DFT results

rev-vdW-DF2 predicts that ZrAuAl in P-6m2 has an energy of formation of -0.7 eV per atom.
r²SCAN gives HfRhNiZn in I-4m2 an energy of formation of -0.6 eV per atom.
r²SCAN predicts that LaTeF in P-6m2 has an energy of formation of -3.1 eV per atom.
r²SCAN gives MgHg3S4 in I-42m an energy of formation of -0.6 eV per atom.